r2SCAN+rVV10 run on potassium nickel thallium sulfide KNi3TlS2 (No. 166) finished: volume = 20.4 Å³/atom
r2SCAN+D4 run on (C6H8N2)(I2) (No. 12) finished: calculated least direct gap = 2.46 eV
PBE run on dysprosium molybdenum boride DyMoB3 (No. 11) finished: energy of formation = -0.62 eV/atom
PBE run on Lu3O4Cl (No. 166) finished: net moment = 0.00 μB/atom
LDA against the same mixture run on rock salt NbC (No. 225), compare: mixture finished: energy in LDA above the mixture of its competing phases = 6 meV per atom
the learned potential PET-OMATPES (at r2SCAN+U's structures) run on manganese oxide Mn7O8 (No. 225) finished: height by a learned potential above the mixture, or above the other try = 22 meV per atom, pressure by a learned potential at DFT's cell = -0.5 GPa
PBE run on β-SrSi2 finished: density = 3.47 g/cm³, energy above competing phases = -29 meV/atom, cohesive energy = 3.94 eV/atom, states at Fermi level = 0.314 per eV per atom; vs expt.: density 3.51 g/cm³ (α-ThSi2 type, high-pressure high-temperature synthesised form, X-ray diffraction)
r2SCAN run on Li2PdF4 (I4/mmm) finished: energy of formation = -2.33 eV/atom
HSE06 run on vacancy-ordered double perovskite Cs2ZrI6 finished: calculated band gap = 2.61 eV
r2SCAN run on lithium manganese aluminum arsenide LiMnAlAs2 (No. 115) finished: net moment = 0.00 μB/atom
HSE06 run on scheelite-type BaWO4 (No. 88) finished: calculated band gap = 6.34 eV
PBE run on calcium zirconium oxide Ca2Zr5O12 (No. 2) finished: density = 4.91 g/cm³, energy above competing phases = 17 meV/atom, cohesive energy = 7.14 eV/atom